DFT results

With MACE-MPA-0+D3(BJ) (machine-learned potential), we obtain for LaSbIn$_2$O$_6$ in P-3m1, #164 a shear modulus (Hill average) of 47.16 GPa, a Young's modulus (Hill average) of 125.4 GPa, an elastic constant C11 of 183.3 GPa, an elastic constant C12 of 99.08 GPa, an elastic constant C13 of 92.69 GPa and an elastic constant C33 of 169.2 GPa. With MACE-MPA-0 (machine-learned potential), we obtain for HfZrGe$_2$O$_8$ in Pmmm, #47 a volume of 11.5 Å³ per atom.